At the DFT-HSE06 level, N incorporated on the O sublattice neighboring Ti incorporated on the Hf sublattice in hafnium(IV) oxide (space group No. 29) (ground-state configuration in each charge state) (remark: not checked against measurements) shows a lowest diagonal component of the elastic dipole tensor in its principal axes, for charge state +1 and a Fermi level at the valence band edge (positive if it swells the crystal) of -5.6 eV, a P$_2$ (principal elastic dipole components ordered P$_1$ ≤ P$_2$ ≤ P$_3$, positive = expansive), q = +1, E$_F$ = E$_{VBM}$ of -1.5 eV and a highest elastic dipole principal value for the defect with charge +1, Fermi level at the top of the valence band (expansion positive) of 2.9 eV.